GGA-PBEsol predicts that KScO2 [P63/mmc] has a lowest zone-centre optic mode frequency (negative when imaginary) of 78.63 cm-1, a lattice thermal conductivity at 300 K, averaged over x, y and z of 9.247 W/m-K, a κph(300 K) perpendicular to the c axis of 10.53 W/m-K, a lattice thermal conductivity κL along c at 300 K of 6.689 W/m-K and a mean κ_lat of the monoisotopic crystal at T = 300 K of 9.311 W/m-K.
r²SCAN gives CdMgO3Zn [P-3m1, no. 164] (ε_[0001] = -3%, uniaxial) a lowest zone-centre optic mode frequency (negative when imaginary) of 65.27 cm-1, a mean electronic dielectric constant ε∞ of 4.401 and a long-wavelength refractive index n∞ averaged over polarisation directions of 2.098.
As measured, CdAs2 (I4122) has a = 7.95, c = 4.67 Å (powder, X-ray diffraction) and a density of 5.64 g/cm³ (tetragonal). r²SCAN gives CdAs2 [I4122] a unit-cell parameter a of 8.056 Å, a c-axis lattice parameter of 4.707 Å, a density of 5.702 g cm⁻³, a mean nearest-neighbour (NN) spacing of 2.537 Å and an average distance d_avg from As to the 4 nearest atoms of 2.584 Å.
DFT-LDA predicts that Cu2P2Zr [P-3m1, no. 164] (same cell size and shape as Cu2ZrAs2) has an average DOS within approximately ±0.2 eV of the Fermi level of 0.152 states/eV per atom.
r2SCAN+SOC gives Li2AgCl3 [Immm] an E_f of -1.50 eV atom⁻¹.
HSE predicts that AgGa4Ru2 [I4/mmm, no. 139] (remark: without LO-TO splitting) has a highest phonon wavenumber at q = 0 (without LO–TO splitting) of 253 cm-1.
SCAN gives MgZnAl [I4mm] a theoretical band gap of 0.00 eV.
GGA-PBEsol predicts that ordered Zr0.5Hf0.5N [R-3m, no. 166] (same cell size and shape as YHfN2) has a room-temperature resistivity of 20.6 μΩ-cm.
r²SCAN predicts that CdPt [P4/mmm, no. 123] (remark: doubtful) has a max. Γ phonon freq. (computed cell) of 168.1 cm-1.
PET-OMat-S+D3(BJ) (machine-learned potential) gives ordered AlP0.2Sb0.8 [I-4, no. 82] (remark: without LO-TO splitting) a highest phonon wavenumber at q = 0 (without LO–TO splitting) of 403 cm-1.
DSH predicts that AlGa2P3 [I-4m2, no. 119] ((001) in-plane biaxial strain of +0.75%) has a theoretical band gap of 2.26 eV.
GGA-PBEsol gives KO3Zr [C2/m, no. 12] a mean electronic dielectric constant ε∞ of 3.961 and a long-wavelength refractive index n∞ averaged over polarisation directions of 1.990.
LDA+U gives GdO4Sr [Cm, no. 8] (same cell size and shape as SrLaO4) (remark: doubtful: the cells may be in different spin or electronic states, so their differences needn't come from the stated change) an average DOS within approximately ±0.2 eV of the Fermi level of 0.504 states/eV per atom.
r²SCAN gives ordered LuTlS0.5Se1.5 [P3m1, no. 156] a lowest zone-centre optic mode frequency (negative when imaginary) of 30.43 cm-1, a mean electronic dielectric constant ε∞ of 7.293, a long-wavelength refractive index n∞ averaged over polarisation directions of 2.700 and a refractive index difference ne − no of 0.147.
GGA-PBEsol predicts that SrCu2O2 [I41/amd] (+1.6% uniaxial strain along [110]) (remark: without LO-TO splitting) has a highest phonon wavenumber at q = 0 (without LO–TO splitting) of 609 cm-1.
r²SCAN gives ordered Cd0.75Zn0.25S0.5Te0.5 [P3m1, no. 156] (under 3 GPa pressure) an average volume per atom of 27.0 Å3/atom.
r²SCAN predicts that ordered Sn0.3Si0.7 [I-4m2, no. 119] (same cell size and shape as Ge3Si7) has a mean nearest-neighbour (NN) spacing of 2.357 Å and a mean Sn-site bond distance (CN = 4) of 2.570 Å.
MACE-MPA-0+D3(BJ) (machine-learned potential) predicts that BrI2PZn3 [Pm, no. 6] has an average volume per atom of 28.1 Å3/atom.
GGA-PBEsol gives Ag3K3P2 [R-3m, no. 166] (remark: doubtful) a static dielectric constant of 13.9.
optPBE-vdW predicts that CaCuIn5 [P4/mmm] has an average DOS within approximately ±0.2 eV of the Fermi level of 0.443 states/eV per atom.
MS-PBEl gives MgCd2HgS4 [Pm] an average volume per atom of 25.4 Å3/atom.
r²SCAN gives CSiTa2 [P63/mmc, no. 194] an average DOS within approximately ±0.2 eV of the Fermi level of 0.310 states/eV per atom, a Voigt–Reuss–Hill shear modulus of 122.0 GPa, a Hill Young's modulus EH of 312.2 GPa, an elastic stiffness constant C11 of 326.6 GPa, an elastic stiffness constant C12 of 155.2 GPa and an elastic stiffness constant C13 of 199.9 GPa.
r²SCAN predicts that Ir3Ni2 [C2/m] has an average DOS within approximately ±0.2 eV of the Fermi level of 1.024 states/eV per atom.
Experimentally, unstrained KNbO3 (Amm2) has an electronic permittivity of 4.5 (single crystal, at 1060 nm, square of refractive index at 1.06 um) and a refractive index of 2.3. GGA-PBEsol predicts that rhombohedral KNbO3 [R3m, no. 160] (ε_[1-100] = -1.5%, uniaxial) has a lowest zone-centre optic mode frequency (negative when imaginary) of 99.81 cm-1, a mean electronic dielectric constant ε∞ of 5.530 and a long-wavelength refractive index n∞ averaged over polarisation directions of 2.352.